Computed values

near-interfacial V_O defect with one F atom added, a-Al2O3 on a-InGaZnO4, a-InGaZnO4 side of interface 2, d = 2.5 Å | HISS (remark: one site in one model; shallow levels aren't counted) | equilibrium charge state over the entire bandgap of amorphous InGaZnO4: 1 e